Q: What does HSE06-D3(BJ)//r2SCAN+rVV10 give for the reaction O-H* + Ru(PhEt)(Et-chd) → O-Ru(PhEt)(Et-chd·H)* (Ru(PhEt)(Et-chd) = (1-ethyl-1,4-cyclohexadiene)(ethylbenzene)ruthenium) at a full inhibitor layer of acetic acid (bound by AcOH + OH* → C2H3O2* + H2O; 3.4 per nm²) on a-SiO₂ with a surface OH coverage of 4.1 per nm² (surface cell area 1.45 nm²) (remark: not checked against measurements; a spectator ligand has slipped on or left its metal; an unconfirmed saddle; one patch of a glass that a learned potential made; the slab has a lower form)?
A: The transition-state energy (relative to the separated reactants) is 2.12 eV, the activation barrier (from the adsorbed state) is 2.98 eV and the shift of the transition-state energy by the inhibitor (inhibited less uninhibited surface, each at its best site) is 2.93 eV.